First-principles data

Calculations on Si: silicon with 3 N added and 1 Si removed, in charge state +1, structure 7645f5 with PBEsol yield an E − E$_{start}$ of -0.46 eV. With PBEsol, we obtain for HfO2: the (−111) surface of monoclinic HfO2 with 1 C, 2 F and 3 H added, structure 345781 an E − E$_{start}$ of -0.75 eV. With PBEsol, we obtain for SiO2: α-quartz with 1 Ge and 3 O added, and 1 Si removed, structure a0bb23 an E − E$_{start}$ of -2.11 eV. Calculations on configuration 028285 of 3 N and 3 H added to Ru(0001) lacking 1 host Ru with r²SCAN yield an E − E$_{start}$ of -1.42 eV.